At the r2SCAN+SOC level, Tl2YLaTe4 (No. 10) shows a calculated band-gap energy of 0.9 eV.
According to HSE06 hybrid DFT, CdMgTe2 (No. 115) (+1.2% biaxial strain in the (001) plane) has a calculated minimum direct band gap of 2.247 eV, a strain energy of 1.007 meV atom⁻¹ and an average of the two in-plane principal stresses (tension taken as positive) of 0.471 GPa.